Calculated properties

Ti₂PdNiSi₄ (#6), under uniaxial strain of -3.6% in the [010] direction, other dimensions fixed
functional: BEEF-vdW
computed band gap: 0.00 eV

Pt₃Al (#221), (110) biaxial strain, ε = -0.8%
functional: LAK
mean atomic volume: 15.0 Å³ per atom